Simulation summary

| Crystal | System | Functional | Remark | Reaction energy at infinite separation of the adsorbed species [eV] |
|---|---|---|---|---|
| surface reaction CH3C(C)CH3* + O* ⟶ CH3C(C)CH2* + OH* on the Ru(0001) slab | - | RPBE//rev-vdW-DF2 | not checked against measurements | 0.63 |
| elementary reaction Mo(acac)3(ads) → Mo(CH3C(O)CC(CH3)O)(acac)2(ads) + H(ads) on the Mo(110) surface | acac: acetylacetonate | rev-vdW-DF2 | this method puts whole depositions too far uphill | -0.32 |